{"formula": "InAlGa3BP6", "sg": "Cm", "xc": "GFN1-xTB (tight binding)", "alloy formation enthalpy from the Cm parent compounds InGa₄BP₆ and InAl₄BP₆ [meV/atom]": -24.28}